Computed values

Task: estimate the DFT-HSE06 result for Ir$_\text{B}$ in h-boron nitride (P6$_{3}$/mmc).
Answer: distance from the Ir atom to its nearest neighbour, N (charge -1) 1.97 Å, displacement of the Ir atom from the lattice site (charge -1) 1.32 Å, distance from the Ir atom to its nearest neighbour, N (charge -2) 1.99 Å, displacement of the Ir atom from the lattice site (charge -2) 1.01 Å, distance from the Ir atom to its nearest neighbour, N (charge -3) 2.05 Å and displacement of the Ir atom from the lattice site (charge -3) 1.03 Å

Q: What does DD-RSH-CAM give for Ir$_\text{Al}$ in ordered In$_{0.125}$Al$_{0.875}$N (Cm) (ordered compound, not a random alloy, Wyckoff site 4b, 4 × N at d$_{avg}$ = 1.90 Å)?
A: The distance from the Ir atom to its nearest neighbour, N (charge -1) is 2.14 Å, the displacement of the Ir atom from the lattice site (charge -1) is 0.10 Å, the distance from the Ir atom to its nearest neighbour, N (charge -2) is 1.97 Å, the displacement of the Ir atom from the lattice site (charge -2) is 0.62 Å, the distance from the Ir atom to its nearest neighbour, N (charge -3) is 2.00 Å and the displacement of the Ir atom from the lattice site (charge -3) is 0.63 Å.

Q: What does DFT-r2SCAN give for Ir$_\text{Si}$ in α-silicon nitride (Wyckoff position 6c, coordinated by 4 N at an average distance of 1.74 Å) (remark: this charge state isn't settled)?
A: The distance from the Ir atom to its nearest neighbour, N (charge -1) is 1.90 Å and the displacement of the Ir atom from the lattice site (charge -1) is 0.42 Å.